Calculated properties

Formula  Symmetry  Theory  Bulk modulus [GPa]
Al2Si  Immm, #71  r2SCAN  92